Calculations on the reaction Cl* + H* → HCl(g) (recombinative desorption) at the two atoms of one dimer (Si-Cl and Si-H) on otherwise adsorbate-free Si(001) 2×1 surface with one C atom in the subsurface directly under the adsorption site (A = 2.36 nm² per surface cell) with rev-vdW-DF2//r2SCAN+rVV10 (remark: r2SCAN+rVV10 missed its lab check on barriers; no saddle was found) yield an activation energy of 2.86 eV.